Calculated properties

- NbVN2(11-20) surface in #156, d_slab = 9.3 Å: GGA-PBE average nearest-neighbor distance ⟨dNN⟩ 1.899 Å, distance between the top and bottom atomic planes of the slab 7.932 Å, shortest interatomic contact 1.829 Å
- L10 NiFe(101) surface in #123, d_slab = 10.3 Å: MACE-MPA-0 (machine-learned potential) surface energy 2.27 J/m2
- Cs2Pd2PtSe4 in Fmmm: DFT-LDA calculated band-gap energy 1.03 eV
- Fe2CoPt2Ni3 in #12: GGA-PBE cell volume per atom 12.6 Å³/atom